DFT results

## gas-phase dissociative electron attachment e⁻ + SiH2F(NsBu2) → SiH2(NsBu2)⁻ + F
r2SCAN-D4//ωB97X-D3(BJ) results
remark: not checked against measurements
thermodynamic threshold (T = 0 K): 5.45 eV